DFT results

With LAK on r2SCAN geometries, we obtain for the F-43m CdTe host with phosphorus incorporated at 3.12% of the tellurium lattice positions (4.5×10²⁰ cm⁻³) (periodic doping, neutral charge state, lattice vectors held at pristine r2SCAN+rVV10 values, SOC off) (remark: the same calculation in HSE06 missed its lab check) a calculated change in the band gap on doping (between the host-like band edges) of -0.029 eV.
With TASK on r2SCAN+rVV10 geometries, we obtain for 2H-WSe2 (P63/mmc) with Cl on 6.25% of the Se sites (2.0×10²¹ cm⁻³) (bulk layered crystal, periodic array of neutral dopants, at the undoped r2SCAN+rVV10 lattice, no spin-orbit coupling) (remark: the same calculation in HSE06 missed its lab check) a calculated change in the band gap on doping (between the host-like band edges) of -0.037 eV.
With LAK on r2SCAN geometries, we obtain for R3m-structured InGaZnO4 with 7.7×10²⁰ La atoms per cubic centimeter in place of 6.25% of its In atoms (periodically doped crystal, Ga and Zn segregated by layer, neutral dopants, cell held at the pristine r2SCAN size and shape, no spin-orbit interaction) (remark: the same calculation in HSE06 missed its lab check) a calculated change in the band gap on doping (between the host-like band edges) of 0.088 eV.
Calculations on α-Ga2O3 (R-3c) containing 1.3×10²¹ cm⁻³ substitutional Ti on Ga sites (3.12% site fraction) (dopants neutral and periodically arranged, cell fixed at undoped r2SCAN, Wyckoff site symmetry 1, no SOC) with DFT (r2SCAN) (remark: the same calculation in HSE06 missed its lab check; another form is close in energy, and other methods may prefer it; dopant states pin the Fermi level, so the carrier count is an estimate) yield a calculated change in the band gap on doping (between the host-like band edges) of 0.121 eV.